First-principles data

TiRu4Ge3 (space group I4/mmm), (100) surface, 10.6 Å film
functional: PBEsol
surface energy: 1.79 J/m2

(11-20)-oriented AlCoCu2 surface (space group R3m, no. 160), 6.5-Å-thick slab
functional: PET-OMat-S (machine-learned potential)
surface energy: 1.55 J/m2